## ruthenium [P6₃/mmc, hexagonal], Ag impurity on the (0001) surface, unreconstructed stepped (01-19) surface, terraces averaging 10.5 Å in width between alternating A- and B-type steps, Ag adatom bound to the A-type step (close-packed, square microfacet), 1 Ag per 8.1 Å of step length
DFT (PBEsol) results
remark: converged only to about 0.04 eV
WF shift vs. the pristine surface: -0.10 eV

## copper [Fm-3m, cubic], O atom adsorption on the (111) surface, O adsorbed in the fcc site at the terrace center, coordinated to 3 terrace Cu atoms, on unreconstructed stepped (557) with 12.4 Å terraces and close-packed, square-microfacet A steps, one O every 7.6 Å along the step direction
DFT (PBEsol) results
remark: converged only to about 0.04 eV
WF shift vs. the pristine surface: 0.21 eV